Computed values

Mg2Ga2Te5 (P-3m1), start: HSE06
functional: GW (G₀W₀@HSE06)
calculated band gap E_g: 1.10 eV

CaMgGeO4 olivine
functional: hybrid DFT (HSE06)
calculated band gap E_g: 5.56 eV